First-principles data

[MACE-MPA-0 (machine-learned potential)] Mg3ZnO4 (C2/m, #12): lowest zone-centre optic mode frequency (negative when imaginary) = 141.6 cm^-1
[GFN1-xTB (tight binding)] TiSe2 (titanium diselenide) (P42/nmc, #137), under 8 GPa (remark: doubtful): lowest zone-centre optic mode frequency (negative when imaginary) = 202.2 cm^-1
[SCAN] CuAu-ordered Ga2PAs (remark: doubtful: the result may have an error that comes from the set-up or the analysis): lowest zone-centre optic mode frequency (negative when imaginary) = 174.6 cm^-1
[MACE-MPA-0 (machine-learned potential)] Li3RuC4 (Immm, #71) (remark: doubtful: it relaxed to a cell whose proportions differ from the given one's by over 8%): lowest zone-centre optic mode frequency (negative when imaginary) = -71.42 cm^-1